Calculated properties

TaO (space group R-3m), on the lattice of VO by r2SCAN+SOC -> density of states within about 0.2 eV of the Fermi level 0.330 states/eV per atom, mean Fermi velocity 9.745 10⁵ m/s